Simulation summary

| crystal | space group | method | calculated bandgap [eV] |
|---|---|---|---|
| monoclinic Mg₁₅SnTe₈S₈ | No. 5 | HSEsol | 2.1 |
| rhombohedral Zr₂Ti₂C₃ | No. 166 | r²SCAN | 0.0 |